Calculations on a free-standing (011) slab of polar orthorhombic (Pca21) ZrO2 with 8 cation layers (polar axis c, 1×2 cell, with 3 × (F⁻ added on the positive face and O replaced by F on the negative face) per 76 Å² cell) with r²SCAN+rVV10 (remark: not checked against measurements; the bare film is only metastable; it may have no barrier to the lower form; only metastable) yield an ionization energy shift with respect to the bare film (referenced to the bulk band edge, average of both faces) of 1.06 eV.

Calculations on a free-standing Hf0.5Zr0.5O2 slab (parent phase: antipolar orthorhombic Pbca, orientation: (100), cation layers: 6) (indexed on a 10.0 × 5.2 × 5.1 Å cell, Hf and Zr in alternate planes, with 1 H2O taken up on each face per 27 Å² cell) with HSE06 on r²SCAN+rVV10 geometries (remark: not checked against measurements; the bare film is only metastable; sensitive to the arrangement of H) yield an ionization energy shift with respect to the bare film (referenced to the bulk band edge, average of both faces) of -0.83 eV.